First-principles data

formula  case  functional  remark  result
H-passivated Si(111) surface with one H bonded to each top-layer Si  band of the rock of CH3 bonded to Si (the higher in wavenumber of 2 such; 3 modes per cell) at the reacting site after the step Si-H* + SiMe3(NMe2) → Si-SiMe3* + HNMe2, 1.2 nm² supercell  DFT (PBEsol)  not checked against measurements; the product may have lower forms  I_IR per cell (E ⊥ surface) 68 km/mol
α-cristobalite SiO2(101) slab bearing 4.9 single silanols (≡Si-OH) per square nanometer of surface  band of the torsion of OH bonded to Si (one mode per cell) at the reacting site after the step O-H* + Si(nPr)(OMe)3 → O-Si(nPr)(OMe)2* + MeOH, 1.6 nm² supercell  DFT (PBEsol)  not checked against measurements; the product may have lower forms  I_IR per cell (E ⊥ surface) 11 km/mol
pristine Ir(111)  band of the twist of CH2 bonded to two C (mixed with the wag of CH2 bonded to C and Ir; the higher in wavenumber of 2 such; one mode per cell) at the reacting site after the step Ru(EtCp)2 → C14H17Ru* + H* (Ru(EtCp)2 dissociates at a C-H bond of an ethyl's CH3), 1.0 nm² supercell  rev-vdW-DF2  not checked against measurements; the product may have lower forms  I_IR per cell (E ⊥ surface) 0.6 km/mol
hydroxylated (-111)-oriented monoclinic HfO2 surface with 2.3 × 10¹⁴ terminal and 2.3 × 10¹⁴ bridging OH per cm²  band of the scissor of CH2 bonded to two C (mixed with the antisymmetric deformation of CH3 bonded to C; one mode per cell) at the reacting site after the step O-H* + Si(nPr)Cl3 → O-Si(nPr)Cl2* + HCl, 1.3 nm² supercell  r2SCAN+rVV10  not checked against measurements; the product may have lower forms  I_IR per cell (E ⊥ surface) 0.2 km/mol
amorphous InGaZnO4 surface carrying 6.9 × 10¹⁴ OH/cm²  band of the bend of OH bonded to Ga and In (the higher in wavenumber of 2 such; one mode per cell) at the reacting site before the step O-MoO2Cl* + H2O → O-MoO2(OH)* + HCl (earlier: MoO2Cl2 binds at O-H and loses Cl as HCl), 1.2 nm² supercell  DFT (PBEsol)  not checked against measurements; one small patch, and a learned potential made the glass; rough, from few k-points  infrared intensity per cell, sum of the two in-plane polarizations 110 km/mol
β-Si3N4(0001) with 6.0 NH2 and 6.0 NH per nm²  band of the antisymmetric C-H stretch of CH3 bonded to N (the higher in wavenumber of 2 such; 2 modes per cell) at the reacting site after the step N-Hf(NH2)(NMe2)2* + NH3 → N-Hf(NH2)2(NMe2)* + HNMe2 (earlier: Hf(NMe2)4 binds at N-H and loses NMe2 as HNMe2, then NH3 replaces the grafted group's NMe2 with NH2, releasing HNMe2), 1.5 nm² cell  DFT (PBEsol)  not checked against measurements; another conformer than in r2SCAN+rVV10; the product may have lower forms; rough, from few k-points  infrared intensity per cell, sum of the two in-plane polarizations 40 km/mol
(2×2)-O/Ru(0001), 0.25 ML in hcp hollow sites  band of the symmetric C-H stretch of CH3 bonded to C (one mode per cell) at the reacting site after the step ZnEt2 → ZnEt* + Et*, 1.0 nm² supercell  DFT (PBEsol)  not checked against measurements; the product may have lower forms  I_IR per cell (E ⊥ surface) 15 km/mol
hydroxylated α-Al2O3(0001), with 15.3 bridging OH per nm²  band of the rock of CH2 bonded to C and Ru (mixed with the twist of CH2 bonded to C and Ru; the 2nd highest in wavenumber of 3 such; one mode per cell) at the reacting site after the step Ru(dmbd)(CO)3 → Ru(dmbd)(CO)2* + CO (dmbd = 2,3-dimethylbutadiene), 1.4 nm² cell  r2SCAN+rVV10  not checked against measurements; the product may have lower forms  I_IR per cell (E ⊥ surface) 0.0 km/mol
bare Mo(110)  band of the bend of OH bonded to three Mo (the higher in wavenumber of 2 such; one mode per cell) at the reacting site after the step H2O → OH* + H* (H2O dissociates at a bond to H), 1.1 nm² cell  rev-vdW-DF2  not checked against measurements; the product may have lower forms  I_IR per cell (E ⊥ surface) 0.1 km/mol
NH2/H-terminated AlN(10-10) (one NH2 on each surface Al, one H on each surface N)  band of the scissor of NH2 bonded to Al (mixed with the scissor of NH2 bonded to Hf; 4 modes per cell) at the reacting site before the step N-H* + N-Hf(NH2)3* → (N)2Hf(NH2)2* + NH3 (earlier: HfCl4 binds at N-H and loses Cl as HCl, then NH3 replaces the grafted group's Cl with NH2, releasing HCl (three times)), 0.9 nm² supercell  r2SCAN+rVV10  not checked against measurements  I_IR per cell (E ⊥ surface) 43 km/mol
Ge(100)-(2×1) with 0.5 ML OH and 0.5 ML H (one of each on every dimer, OH all on one side of the row)  band of the Hf-N stretch of N bonded to two C and Hf (mixed with the rock of CH3 bonded to C; the highest in wavenumber of 3 such; one mode per cell) at the reacting site after the step O-H* + Hf(NEtMe)4 → O-Hf(NEtMe)3* + HNEtMe, 1.3 nm² supercell  DFT (PBEsol)  not checked against measurements; the product may have lower forms  I_IR per cell (E ⊥ surface) 2.8 km/mol